Calculated properties

Compound  Space group  Method  Theoretical occupied-unoccupied gap [eV]
rhombohedral Ga₅InBAs₇  R3m  r2SCAN+SOC  0.000